Calculated properties

crystal & theory & remark & transition-state energy relative to the adsorbed reactant [eV] \\
\hline
the reaction cyclo[CH(O)CHCHCHCH]* → (Cp)* + O* on Mo(321) & r²SCAN+rVV10//rev-vdW-DF2 & the same calculation in rev-vdW-DF2 missed its lab check & 0.31 \\
CCHCHCHC(C)CHC* → CCHC(C)CHCHCC* + H* on Ru(0001) & rev-vdW-DF2 & this method missed its lab check & 1.38 \\